Calculations on VTi₃Si₂Ge₂ (space group Pm) with DFT (PBEsol) yield a volume of 14.7 Å³/atom.
Calculations on Cs2Hg3Ti2S8 (space group P-1) with HSE12s yield a volume of 29.7 Å³/atom.
With r2SCAN-L, we obtain for AgInSTe (space group I2₁2₁2₁) a calculated band gap of 0.58 eV.
Calculations on Nb₅Al₃ (space group Cmmm) (lattice parameters set to Nb₅In₃ values) with HSE06 hybrid DFT yield a lowest optical phonon at the zone centre (negative if imaginary) of 112.6 cm⁻¹.
Calculations on KAlS₂ (space group Ama2) with SG4 yield a highest zone-centre vibration of the computed cell of 534.0 cm⁻¹.
Calculations on zinc-blende SiGe (space group F-43m) (+2.4% shear strain between [001] and [110]) with r2SCAN meta-GGA yield an energy relative to the unstrained cell of 2.981 meV/atom and a shear stress of 1.863 GPa.
With DFT-LDA, we obtain for Hf₃Ni₆Zn₂Ga (space group Immm) a density of states within about 0.4 eV of the Fermi level of 0.670 states/eV per atom.
With DFT (PBEsol), we obtain for NbRu₅Al₄ (space group P4/mmm) (remark: without LO-TO splitting) a highest zone-center phonon frequency of 356 cm-1.
With M08-HX, we obtain for CdZn₅O₆ (space group Pmm2) a calculated smallest direct gap of 5.253 eV.
With mBEEF, we obtain for In4PSb3 (space group P3m1) a formation energy of -0.17 eV/atom.
With HSE06 hybrid DFT, we obtain for Mo₂Ru (space group Cmme) a formation energy of 0.20 eV/atom.
With r2SCAN+D3(BJ), we obtain for CaCu₂SiS₄ (space group I4̄2m) (+1.6% axial strain in the [100] direction) an energy relative to the unstrained cell of 0.662 meV/atom and a uniaxial stress, positive in tension of 0.703 GPa.